DFT results

HgBeS$_{2}$ in I-42d; DD-r²SCANH with spin-orbit coupling; smallest vertical gap relative to the band gap E$_{g}$, both from DD-r2SCANH 0.00 eV
AgInGeSe$_{4}$ in I-4, (121) face; r²SCAN (remark: may be polar); surface energy σ 0.51 J m⁻²
ThAl$_{3}$ in P6$_{3}$/mmc; r²SCAN; ρ 6.12 g cm⁻³; decomposition energy ΔE$_{d}$ (compound minus competing phases) -36 meV atom⁻¹; atomisation energy per atom 4.61 eV/atom; electronic density of states at the Fermi level N(E$_{F}$) 0.55 per eV per atom; vs observed: density = 6.141 g/cm³ (X-ray density)
Na$_{2}$GeO$_{3}$ in Cmc2$_{1}$; HSE06; formation energy per atom -1.83 eV/atom
In$_{3}$S$_{4}$ in P-43m; r²SCAN+rVV10; net magnetic moment μ 0.00 μB per atom
Ni$_{5}$Al$_{2}$Ge in Cmmm, spin-orbit: if heavy; anisotropic Eliashberg theory in r²SCAN; superconducting transition temperature from anisotropic Eliashberg theory in r2SCAN, including any correction for spin-orbit coupling 0.0 K
hexagonal La(OH)3 in P63/m; G₀W₀@r²SCAN (with r²SCAN's spin-orbit coupling added); calculated E$_{g}$^dir (G0W0+SOC) 6.49 eV; calculated E$_{g}$,dir − E$_{g}$ (G0W0+SOC) 0.00 eV
GaBe₂AgS₄ in I4̄2m, No. 121; r²SCAN; maximum directional lattice thermal conductivity at 300 K from the Boltzmann transport equation with r2SCAN 8.33 W/(m K)
Zn5Se4S in R3m; r²SCAN; maximum directional lattice thermal conductivity at 300 K from the Boltzmann transport equation with r2SCAN 15.73 W/(m K)
Ti$_{3}$Sb in Pm-3n; PBEsol; bulk elastic modulus 130 GPa
CdIn2GeN4 in I-42m; perturbation theory (r²SCAN); electronic dielectric constant supplied to AMSET 7.6
orthorhombic BeSiN$_{2}$ in Pna2$_{1}$, temperature: 300; Boltzmann equation in PET-MAD, on a structure that the potential relaxed and DFT didn't; ratio of coherences' conductivity κ$_{C}$ to total lattice thermal conductivity at 300 K (Boltzmann equation, machine-learned force field) 0.24 %; fraction of the scattering of heat-carrying phonons arising from four-phonon (4ph) processes at 300 K in a Boltzmann transport calculation with a machine learning interatomic potential (MLIP) 1.9 %; phonon mean free path at 50% cumulative lattice thermal conductivity at 300 K (BTE, machine-learning potential) 167.8 nm; a-axis lattice thermal conductivity at 300 K (BTE, machine-learned potential) 127.06 W/(m K); κ$_{L}$ along b at 300 K (BTE, MLIP) 124.66 W/(m K); lattice thermal conductivity along the c axis at 300 K (BTE, MLIP) 127.79 W/(m K)
K$_{2}$ThMo$_{3}$O$_{12}$ in C2/c; r²SCAN; rigidity modulus 22 GPa; tensile modulus 57 GPa
Ni$_{2}$(TeO$_{3}$)Cl$_{2}$ in P2$_{1}$/m; r²SCAN+U; ρ 4.58 g cm⁻³; decomposition energy ΔE$_{d}$ (compound minus competing phases) 15 meV atom⁻¹
Sc$_{5}$HfC$_{4}$ in C2/m, (401) face; r²SCAN; vacuum work function 3.27 eV
CaTi(BO3)2 in R-3; r²SCAN+U+rVV10; maximum directional κ$_{L}$ at 300 K from the r2SCAN+U phonon Boltzmann transport equation 11.41 W/(m K)
SbSeBr in Pnma; HSE06, with r²SCAN's spin-orbit correction; calculated absorber energy bandgap (E$_{g}$) in the photodiode 1.71 eV
BaBi$_{2}$O$_{6}$ in P-31m; PBEsol, with HSE06's band energies; electron weighted mobility μ$_{w}$ (mobility × DOS mass^(3/2)) 16 cm² V⁻¹ s⁻¹; c-axis electron mobility 34 cm² V⁻¹ s⁻¹
CaAl$_{2}$S$_{4}$ in Fddd; r²SCANh; average volume per atom 21.9 Å³/atom
NaRa$_{3}$Ti$_{5}$Ta$_{3}$O$_{21}$ in Cmc2$_{1}$; r²SCAN; ρ 7.01 g cm⁻³; decomposition energy ΔE$_{d}$ (compound minus competing phases) 19 meV atom⁻¹; atomisation energy per atom 6.65 eV/atom
Ta$_{4}$BS$_{5}$ in C2/m; r²SCAN; formation energy per atom -1.15 eV/atom
CaCu$_{3}$Fe$_{2}$Sb$_{2}$O$_{12}$ in Pn-3; r²SCAN+U+rVV10; net magnetic moment μ 0.35 μB per atom
LiAsO$_{3}$ in C2/c; G0W0 with spin-orbit coupling; calculated energy gap 6.95 eV
TaSe in R-3m; r²SCAN+rVV10; bulk elastic modulus 59 GPa